Calculated properties

an adsorbed cobalt cluster of 5 atoms on graphene (best structure from the search, no reaction with the substrate) was studied in r2SCAN+rVV10 (remark: this method missed its lab check; the reference is hcp Co, though this method puts fcc lower), where its energy per metal atom referenced to the bulk phase of the metal equals 2.47 eV. Within HSE06 on r2SCAN geometries, an O atom (bonded to 2 Ga and 1 Zn; 2.77 Å from the defect) (the higher in coupling of 2 such) at an O vacancy holding one H (charge -1; as H on metal; the missing O was bonded to 1 In, 1 Ga and 1 Zn; nearest metals Ga at 1.7 Å, In at 2.1 Å, Zn at 2.5 Å, Ga at 2.9 Å and Ga at 3.1 Å) in amorphous In-Ga-Zn oxide (In:Ga:Zn = 1:2:1) (remark: such values missed their lab check; a learned potential made the glass; it may ionize in a larger cell; metals trap two of the electrons, and in HSE06 such forms are almost never as stable as charge +1) is found to have a NQCC C_Q for ¹⁷O of 3.86 MHz. C2H4 adsorbed on Mo(111) was studied in rev-vdW-DF2, where its change in zero-point energy upon adsorption equals -0.01 eV, its sum of net atomic Bader charges over the adsorbate equals -0.73 e, its change in work function due to adsorption of one adsorbate per 1.2 nm² equals -0.22 eV and its top harmonic vibrational frequency of the adsorbed species equals 2998 cm⁻¹. polar orthorhombic (Pca21) ZrO2 with Si on 3.12% of the cation sites (stress-free, one quasi-random Zr31SiO64 cell) was studied in r2SCAN+rVV10, where its average AIM (Bader) charge of Si equals 3.28 e, its average AIM (Bader) charge of Zr equals 2.69 e and its average AIM (Bader) charge of O equals -1.35 e. Mo on Ti's site in Ti2CN (I41/amd) (an ordered alloy) was studied in r2SCAN (remark: not checked against measurements), where its dissolution energy of Mo with elemental bulk Mo and Ti as reference states equals 2.52 eV. Within r2SCAN+rVV10, a Cl atom (bonded to Zr) of intact adsorbed ZrCl4 on adsorbate-free Ir (111) facet (coverage 0.98 × 10¹⁴ cm⁻²) is found to have a chlorine–zirconium bond length of 2.35 Å and a height z (z = 0 at the top heavy atom of the adsorbate-free surface) of 4.0 Å. Within ωB97M-V//ωB97X-D3(BJ), the CN + F⁺ + 2e⁻ channel in the electron ionization of gas-phase FCN (parent molecule: cyanogen fluoride) (remark: unsure, as CCSD(T) disagrees) is found to have a thermodynamic threshold energy at 0 K of 22.94 eV. the gas-phase reaction BCl3(C2H4) → BCl3 + C2H4 was studied in ωB97M-V//PBE0-D3(BJ) (remark: this method missed its lab check; a ligand is only loosely held), where its BDE at 298 K equals 7.1 kJ/mol, its G(products) − G(reactants) at 298 K and 1 bar equals -23 kJ/mol, its G(products) − G(reactants) at 500 K and 1 bar equals -48 kJ/mol and its G(products) − G(reactants) at 700 K and 1 bar equals -73 kJ/mol. Within RPBE//r2SCAN+rVV10, the reaction GaBr2* + F* + HBr(g) → GaBr3* + HF(g) at a top Ga atom (originally bonded to 3 F and 2 O) on fluorinated (010)-oriented beta-phase Ga₂O₃, fluorine areal density 11.6×10¹⁴ cm⁻² (periodic surface cell, 1.37 nm² in area) (remark: not checked against measurements; a state may be metastable; the surface is metastable, as it has a lower form) is found to have a reaction energy of ligand uptake of -0.43 eV. interstitial-type O defect near the boundary of non-crystalline Al₂O₃ on non-crystalline InGa₃Zn₂O₈ (2.9 Å from interface 2 in a-Al₂O₃, bonded to 2 O for q = +2 and to 3 Al for q = -2, E_F at the VBM of a-InGa₃Zn₂O₈, relative to O₂ molecules) was studied in HISS (remark: one site in one model; not checked against measurements), where its E_form(q = +2) equals -1.64 eV, its E_form(q = +1) equals -1.01 eV, its E_form(q = 0) equals 1.19 eV, its E_form(q = -1) equals 4.17 eV and its E_form(q = -2) equals 6.85 eV. Within HSE06 on r2SCAN+rVV10 geometries, layered hexagonal (held flat) AlN with B on 4.17% of the cation sites (clamped to the wurtzite phase's (0001) plane at -2% biaxial strain, one quasi-random Al46B2N48 cell) (remark: this method missed its lab check) is found to have a theoretical VBM–CBM gap (counting any defect levels) of 5.0 eV. Within PBE0-D3(BJ)/SMD//B3LYP-D4, Ge–Ge bond cleavage in Ge(GeH₃)(OH)₂-GeH₃ (Ge cluster model) by H2O, assisted by NH₃, in aqueous solution (3 additional explicit water molecules, 1 M etchant, associative mechanism) (remark: this method missed its lab check; the change with temperature is unreliable; ωB97M-V's barriers for Ge and SiGe are far above those from measured etch rates) is found to have a log10 of the pseudo-first-order Eyring rate constant per bond in s⁻¹ at 80 °C and 1 mol/L etchant of -3.2. Within PBE0-D3(BJ)//ωB97X-D3(BJ), the gas-phase ion-pair formation e⁻ + Rh(allyl)(CO)3 → Rh(allyl)(CO)2⁻ + CO⁺ + e⁻ (remark: not checked against measurements) is found to have a thermodynamic threshold energy at 0 K of 14.02 eV. a freestanding anatase (I41/amd) TiO₂ (101) slab with 4 cation layers (cell: 2×1, cell area: 39 Å², HF uptake: 4 per face per cell) was studied in r2SCAN+rVV10 (remark: not checked against measurements), where its longitudinal surface stress along the 7.55 Å edge of the surface cell (negative if compressive) equals 0.49 N/m, its diagonal component of the surface stress tensor perpendicular to the 7.55 Å lattice vector (tension taken as positive) equals 0.72 N/m and its absolute in-plane shear surface stress parallel to the 7.55 Å cell edge equals 0.06 N/m. the reaction Al(Me-amd)(CH3)* → Al(CH3)* + Me-amd* on Ru(10-15) (Me-amd: N,N'-dimethylacetamidinate) was studied in r2SCAN+rVV10//rev-vdW-DF2 (remark: the same calculation in rev-vdW-DF2 missed its lab check; no saddle, as the path falls straight to the products), where its ΔE_max of the proposed path vs. adsorbed reactant equals 0.08 eV. Within ωB97X-D3(BJ), the pre-reaction complex of the gas-phase addition MoO₂I₂ + NH₃ → Mo(NH₂O)(OH)I₂ (total electron spin 0) is found to have a length of the H–N bond that is cleaved in the reaction of 1.02 Å, a MBO(H–N) for the bond broken during the reaction of 0.95, a hydrogen–oxygen distance for the bond that the reaction forms of 2.81 Å, a MBO of the H–O bond that forms in the reaction of 0.00, a nitrogen–oxygen distance for the bond that the reaction forms of 2.70 Å and a MBO of the N–O bond that forms in the reaction of 0.00. Within PBE0-D3(BJ)//ωB97X-D3(BJ), the gas-phase ion-pair formation e⁻ + TeH(iPr) → TeH⁻ + iPr⁺ + e⁻ (remark: not checked against measurements) is found to have a thermodynamic threshold energy at 0 K of 7.38 eV. the aqueous half-reaction [Cu(OH)4]⁻ + H⁺ + e⁻ ⇌ [Cu(OH)3(H2O)]⁻ was studied in PBE0-D3(BJ)/SMD//B3LYP-D4 with no outer waters (remark: the same calculation in ωB97M-V/SMD missed its lab check; the method's mean absolute error on like measurements is 0.38 V), where its E°_red (vs. SHE) equals 1.47 V. Within PBE0-D3(BJ)/SMD//B3LYP-D4 with 12 explicit outer waters, the aqueous equilibrium [AuCl3(H2O)] ⇌ [AuCl3(OH)]⁻ + H⁺ (remark: the same calculation in ωB97M-V/SMD missed its lab check; the method's mean absolute error on like measurements is 2.2 log units) is found to have an ionisation constant pKa at 25 °C of 0.2. SiF* on the Si-terminated RhSi(011) surface (MnP structure type, axes b < a < c) was studied in optB88-vdW//rev-vdW-DF2 (remark: the same calculation in rev-vdW-DF2 missed its lab check), where its formation energy w.r.t. HF(g) + SiH₄(g) + H₂(g) equals -1.81 eV. Within PBEsol, the band of the scissor of NH2 bonded to Mo (one mode per cell) at the reacting site after the step N-MoF5* + NH3 → N-MoF4(NH2)* + HF (earlier: MoF6 binds at N-H and loses F as HF; one surface proton had also moved) on β-Si3N4(0001) with 6.0 NH2 and 6.0 NH per nm² (1.5 nm² cell) (remark: such values missed their lab check in r2SCAN+rVV10; the product may have lower forms) is found to have a harmonic wavenumber of 1453 cm⁻¹. Within r2SCAN+rVV10//rev-vdW-DF2, the reaction Ti(NH2)Br3* → Ti(HBr)(NH)Br2* on N/Ti-terminated TiN(100) (remark: this method puts whole depositions too far uphill) is found to have a ΔE of reaction with adsorbates at infinite separation of 2.57 eV. Within r2SCAN+rVV10, antiparallel bilayer PtS₂ with AbC AcB stacking (strain: +4% biaxial, stacking order: bottom → top, anions: uppercase) (remark: not checked against measurements) is found to have a valence band maximum with respect to the top-side vacuum level, at 0.25 of the Γ→K distance of -6.076 eV, a share of the VBM partial charge density in layer 1 from the bottom of 54 %, a share of the VBM partial charge density in layer 2 from the bottom of 46 %, a conduction band edge position E_c relative to the upper vacuum level, at 0.52 of the way from the zone center to M of -4.970 eV, a layer 1 character of the conduction-band minimum (bottom layer = 1) of 42 % and a layer 2 character of the conduction-band minimum (bottom layer = 1) of 58 %. the dissociative attachment process e + SiClI₂ → Cl⁻ + SiI₂ in the gas phase was studied in r2SCAN-D4//ωB97X-D3(BJ) (remark: not checked against measurements), where its thermodynamic threshold energy at 0 K equals -0.38 eV.